Simulation summary

| Compound | Symmetry | Case | Method | Remark | Theoretical band gap [eV] |
|---|---|---|---|---|---|
| TiNbMo | P3m1 | (11-20) surface, 8.9 Å film | HSE06 | - | 0.0 |
| tetragonal AuRb3I2 | I4/mmm | (100)-oriented surface, film 10.2 angstroms in thickness | SOGGA | - | 2.9 |
| Li3LaAs2 | P-3m1 | - | vdW-DF2 | - | 0.7 |
| cubic CmPd3 | Pm-3m | (111)-oriented surface, film 9.4 angstroms in thickness | v2-sregTM | not the ground state | 0.0 |
| CsMgTlCl6 | P312 | (11-20) surface, 9.9 Å film | HLE16 | - | 1.8 |
| La2AuZnSi2 | P-6m2 | (11-20) surface, 10.6 Å film | HSEsol | - | 0.0 |
| CrIr2Pd | R-3m | (10-10) surface, 7.7 Å film | HSE06 | - | 0.0 |
| orthorhombic PdCs2S2 | Cmc2_1 | (010)-oriented surface, film 12.5 angstroms in thickness | HSE03 | - | 1.5 |
| CdHg2SeTe2 | Imm2 | (100) surface, 4.5 Å film | HISS+SOC | - | 2.0 |
| orthorhombic Ta2HfSiGe | Pmc2_1 | - | LDA | - | 0.0 |
| AgFeO2 | - | (001) film, about 10 Å thick (on the ordered crystal's own axes) | HSE06 | doubtful: the run may have ended in a false, metastable or unconverged electronic or spin state | 2.2 |
| monoclinic Pb4O2SBr2 | C2/m | - | r2SCAN | - | 2.1 |